CoGa5Lu (P4/mmm, No. 123) / DFT-r2SCAN / resistivity times mean free path along worst axis: 26.6 ×10⁻¹⁶ Ω m²
Ag3Pd12Rh (P4/mmm, No. 123) / DFT-r2SCAN / resistivity times mean free path along worst axis: 12.0 ×10⁻¹⁶ Ω m² / spin polarisation of current: 33 %